Simulation summary

orthorhombic SrCaCoAlO$_5$ [P2$_1$2$_1$2$_1$] / r2SCAN / cell volume per atom: 12.5 Å³/atom
rhombohedral Mg$_3$WO$_6$(11$\bar{2}$0) [R$\bar{3}$] / r2SCAN / surface energy per unit area: 1.13 J m-2
orthorhombic Sc$_2$ZrO$_5$ [Cmcm] / r2SCAN / compression modulus: 167 GPa
cubic ZrNi$_4$Ag [F$\bar{4}$3m] / r2SCAN / compression modulus: 189 GPa
cubic Zr$_{12}$ZnAl$_3$(110) [Im$\bar{3}$m] / r2SCAN / surface energy per unit area: 1.94 J m-2
cubic PdGeSe [P2$_1$3] / r2SCAN / net magnetization: 0.00 Bohr magnetons per atom
orthorhombic Ga$_3$AsP$_2$ [Cmc2$_1$] / HSE06+D3 / cell volume per atom: 20.4 Å³/atom
rhombohedral Cu$_3$In(BO$_3$)$_2$ [R$\bar{3}$] / r2SCAN / net magnetization: 0.00 Bohr magnetons per atom
triclinic ZnFe$_2$(SeO$_4$)$_4$ [P$\bar{1}$] / r2SCAN+U / G: 19 GPa / Young modulus: 48 GPa
hexagonal PbO$_2$ [P6$_3$mc] / r2SCAN+rVV10 / compression modulus: 69 GPa; vs experiment: PbO2 (P42/mnm): bulk modulus = 170 GPa
triclinic Mg$_4$CoV$_3$P$_{16}$O$_{48}$ [P$\bar{1}$] / r2SCAN+U / compression modulus: 68 GPa
triclinic AgHg$_4$Cd$_6$InTe$_6$Se$_6$ [P1], no spin / r2SCAN+rVV10 / crystal density: 6.49 g/cm³ / E$_{coh}$: 2.43 eV/atom
hexagonal HgNb$_8$P$_4$Se$_8$ [P$\bar{6}$m2], no spin / r2SCAN+rVV10 / cell volume per atom: 20.7 Å³/atom
tetragonal ZrRuIr$_2$(111) [P4/mmm] / r2SCAN / vacuum work function: 4.53 eV
orthorhombic CuSi$_2$P$_3$ [Cmc2$_1$] / HSE06+D3 / cell volume per atom: 17.3 Å³/atom
rhombohedral Lu$_2$Sc$_2$O$_4$(OH)$_2$Se [R$\bar{3}$m] / DD-RSH-CAM with spin-orbit coupling / calculated bandgap: 2.90 eV